Simulation summary

GGA-PBEsol run on Fr2Se3 (francium selenide) (Cmc2_1), (110) surface, 6.5 Å thick film finished: CBM depth below vacuum = 2.50 eV